DFT results

MgTlO₆Cl [P312] | r²SCAN | volume 10.9 Å³/atom